First-principles data

We ran r²SCAN+rVV10 on a shorted FeCAP made of (001)-oriented Pca21 Hf₀.₅Zr₀.₅O₂ and Cu(111) electrodes (8 cation planes thick, ordered alloy, fcc Cu strained to fit the film, abrupt single-domain model, polarization counted from cubic fluorite, polarized from bottom to top, with one O moved from the film's outermost layer into the electrode at the top interface, one per 79 Å², neutral cell, planes counted from the interface that the polarization points away from) (remark: not checked against measurements) and found that its band shift due to the defect at cation plane 1, relative to E_F is -0.04 eV, its band shift due to the defect at cation plane 2, relative to E_F is -0.06 eV, its band shift due to the defect at cation plane 3, relative to E_F is -0.07 eV, its band shift due to the defect at cation plane 4, relative to E_F is -0.09 eV, its band shift due to the defect at cation plane 5, relative to E_F is -0.10 eV and its band shift due to the defect at cation plane 6, relative to E_F is -0.14 eV.